- tetragonal SrPt₃B (P4mm, No. 99): HSE electronic density of states near the Fermi level (within about 0.4 eV) 0.289 states/eV per atom